When the Ti5Ru6As (001) surface in Immm, orthorhombic (12.9 Å film) is calculated with DFT-PBEsol, the surface energy σ is 2.93 J m-2.
When a free-standing 2D crystal of ordered Hf0.5Zr0.5Se0.5Te1.5 in Cm, monoclinic (1 layer) is calculated with SCAN+rVV10 (remark: doubtful: it includes the strain energy of another functional's geometry), the formation energy per atom is -0.98 eV atom⁻¹.
We ran DFT-r2SCAN on the As_Se defect (next to 1 Cu and 3 Mn) in NaCuMnSe2 in Cm, monoclinic (1 in 12) and found that its lattice parameter a is 7.073 angstrom, its cell length b is 4.070 angstrom, its c is 7.198 angstrom, its doped-site bond distance d_avg, averaged over the 4 nearest neighbours is 2.482 angstrom and its volumetric strain based on volume per atom is -0.216 %.
We ran HISS on the NaLiZnO2 (100) surface in C2/m, monoclinic (15.8 Å film) and found that its theoretical minimum vertical band gap is 4.197 eV.